Compound & Symmetry & Case & Method & Result \\
\hline
the transition state of the gas-phase protolysis RuF5 + HCl → RuClF4 + HF & - & quartet path & ωB97X-D3(BJ) & Ru-F distance (breaking bond) 1.97 Å; Ru-F Mayer bond order (breaking bond) 0.56; H-Cl distance (breaking bond) 1.45 Å; H-Cl Mayer bond order (breaking bond) 0.62; Ru-Cl distance (forming bond) 2.42 Å; Ru-Cl Mayer bond order (forming bond) 0.67 \\
Mo & Im-3m & Ru-F pair (Ru on Mo's site and F off-centre on a vacant Mo site), 108-site supercell & r2SCAN & Ru-F distance (in the most stable configuration found) 3.45 Å \\